Computed values

When Mg3ZnO4 (Pm-3m) (-1% biaxial strain in the (001) plane) is calculated with N12, the energy relative to the unstrained structure is 2.049 meV atom⁻¹ and the average in-plane stress (tensile positive) is -3.314 GPa.